Calculated properties

crystal, case, theory, valence band maximum below the vacuum level [eV]
BaGeO2, "2D sheet, at the lattice parameters of PbGeO2", HSE, 3.61
PbPS3, "2D sheet, ε_biax = +4% in plane", GGA-PBE, 6.07